Within r2SCAN, Ag6ZnGa8 (R-3) is found to have an average Bader volume per Ag atom of 19.0 Å3, an average Bader volume per Zn atom of 16.4 Å3 and an average Bader volume per Ga atom of 17.8 Å3. Within r2SCAN+rVV10, CsCdInBr6 (P312) is found to have an energy above the ground-state hull of 50 meV per atom, an atomization energy per atom of 2.76 eV atom⁻¹ and a mass per unit volume of 4.05 g cm⁻³. KIr(HF2)F4 (P1) was studied in r2SCAN, where its shortest H–F bond length equals 1.11 Å, its shortest Ir–F bond length equals 1.91 Å and its shortest K–F bond length equals 2.66 Å. CsNpNbO6 (Imma) was studied in r2SCAN+U, where its total magnetic moment per atom equals 0.00 Bohr magnetons per atom.